Calculations on Ba2LaInS5 (Cmc21) with r2SCAN+rVV10 shifted to the HSE06 gap yield a refractive index at 589 nm (along a) of 2.49, a refractive index at 589 nm (along b) of 2.44 and a refractive index at 589 nm (along c) of 2.47.
With r2SCAN shifted to the HSE06 gap, we obtain for NaSnBrF2 (P21/m) a refractive index at 589 nm (at 41° from a) of 1.79, a refractive index at 589 nm (along b) of 1.96 and a refractive index at 589 nm (at 29° from c) of 2.01.
Calculations on BiGa3(BO3)4 (R32) with r2SCAN shifted to the HSE06 gap yield a refractive index at 589 nm (across c) of 1.95 and a refractive index at 589 nm (along c) of 1.87.
Calculations on K2PbNpCl8 (P2/m) with r2SCAN+rVV10 shifted to the HSE06 gap yield a refractive index at 589 nm (at 14° from c) of 1.91, a refractive index at 589 nm (at 15° from a) of 1.98 and a refractive index at 589 nm (along b) of 2.01.
Calculations on C8H8N4O2S (Cc) with r2SCAN+rVV10 shifted to the HSE06 gap yield a refractive index at 589 nm (nearly perpendicular to the ab plane) of 1.63, a refractive index at 589 nm (along b) of 1.82 and a refractive index at 589 nm (at 6° from a) of 1.93.
Calculations on NaCuHfSe2S (Cmcm) with r2SCAN shifted to the HSE06 gap yield a refractive index at 589 nm (along a) of 3.29, a refractive index at 589 nm (along b) of 2.91 and a refractive index at 589 nm (along c) of 3.26.
With r2SCAN shifted to the HSE06 gap, we obtain for RbGaAs2O7 (P-1) a refractive index at 589 nm (at 46° from b) of 1.71, a refractive index at 589 nm (at 29° from a) of 1.72 and a refractive index at 589 nm (at 47° from b) of 1.74.
With r2SCAN+rVV10 shifted to the HSE06 gap, we obtain for SrY2Te4 (Cmcm) a refractive index at 589 nm (along a) of 3.15, a refractive index at 589 nm (along b) of 3.08 and a refractive index at 589 nm (along c) of 3.10.